AsGeMgN (P3m1) was studied in PBEsol, where its calculated min. direct gap equals 0.989 eV.
AsF5 (arsenic pentafluoride) (I4/m) (-1.6% (001) biaxial strain) was studied in PBE0@PBE, where its calculated min. direct gap equals 6.951 eV.
HgPbS2 (P3m1) (lattice parameters set to PbHgSe2 values) was studied in HSE06, where its calculated min. direct gap equals 1.282 eV.
As measured, unstrained SiC (3C, F-43m) has a smallest direct gap of 6.0 eV (298 K). Within HSE06@PBE, 2H-SiC (P63mc) (+1% biaxial strain in the (11-20) plane) is found to have a calculated min. direct gap of 5.047 eV.